Simulation summary

| Crystal | Space group | Functional | Interband ε2 (3 eV) | Interband ε2 (5 eV) |
|---|---|---|---|---|
| Sr2Ag4GaAl3 | P-4m2 | r2SCAN | 3.6 | 4.0 |